Simulation summary

tantalum interfacial diffusion at the coincidence-lattice interface of Mo(110) against Si₃N₄(0001) in its β phase, periodic interface cell with 15:2 surface cells, 19.5° between the lattices, Si₃N₄ strain 3.6% × 1.5% by DFT-PBEsol (remark: the same calculation in r2SCAN missed its lab check; an idealized interface) => E_segr vs the solute in its ground-state site in bulk Mo (<0 = bound) -0.33 eV